DFT results

* C<sub>6</sub>Cl<sub>4</sub>S<sub>4</sub> (P2<sub>1</sub>/c, no. 14): PET-MAD-S 1.6+D3(BJ) (machine-learned potential) lowest optical phonon frequency at Γ (imaginary shown as negative) 21.04 cm^-1
* NaAlTe2 (I-42d): DFT (PBEsol) lowest optical phonon frequency at Γ (imaginary shown as negative) 33.13 cm^-1, average electronic part of the relative permittivity 5.955, long-wavelength refractive index n<sub>∞</sub> averaged over polarisation directions 2.440, optical anisotropy Δn (n<sub>e</sub> − n<sub>o</sub>) -0.020